Simulation summary

Ni4Au3 (I4/mmm, no. 139)
functional: WC
magnetic moment: 0.28 μB per atom

MnPt9Au2 (P4/mmm, no. 123), -0.75% biaxial strain in the (100) plane
functional: r2SCAN+SOC
magnetic moment: 0.39 μB per atom